Calculated properties

## 2H-MoS2 in P63/mmc, N on S's site next to W on Mo's site, 2H polytype, at the measured lattice, charge 0, Cs symmetry
r²SCAN results
d(N–W) at the defect: 1.990 angstrom
net μ_spin: 1 μB